DFT results

ordered WS1.5Te0.5 in P3m1, -2.4% uniaxial strain along [1-100] | PBE+D3(BJ) | mean transverse strain 0.403 %
GeSi5N8 in Pm, -2% biaxial strain in the (010) plane | r2SCAN | longest distance from Si to its first shell of neighbours 1.745 Å | strain normal to the (010) plane 0.889 %